First-principles data

| Crystal | Space group | Method | Formation energy [eV per atom] |
|---|---|---|---|
| NbW3S4Se4 | Cm | PBE+D3(BJ) | -0.81 |